Calculated properties

Eu3Al2P4 (space group C2/c); DFT-HSE06; computed lowest direct bandgap: 0.88 eV
(NH4)3P3O6N3H3·H2O (space group P21); DFT-HSE06; computed lowest direct bandgap: 6.46 eV; computed band gap in the presence of spin-orbit coupling: 6.47 eV
RbGaCl3 (space group P21/c); DFT-HSE06; computed lowest direct bandgap: 5.33 eV; computed band gap in the presence of spin-orbit coupling: 5.30 eV
monoclinic Cs₂PaSe₃ (space group C2/m, no. 12); DFT-HSE06; computed lowest direct bandgap: 2.61 eV
rhombohedral LiY₂FeO₆ (space group R-3, no. 148); DFT-HSE06; computed lowest direct bandgap: 2.62 eV
tetragonal KNa₂SbSe₄ (space group I-42m, no. 121); DFT-HSE06; computed lowest direct bandgap: 2.41 eV; computed band gap in the presence of spin-orbit coupling: 2.37 eV; computed direct band gap with SOC: 2.37 eV
NaSr2DyF8 (space group I-4m2); DFT-HSE06 (remark: 4f levels left out); computed lowest direct bandgap: 8.98 eV
monoclinic Tl₂CuPaSe₄ (space group P2/m, no. 10); DFT-HSE06; computed lowest direct bandgap: 0.85 eV; computed band gap in the presence of spin-orbit coupling: 0.69 eV; computed direct band gap with SOC: 0.69 eV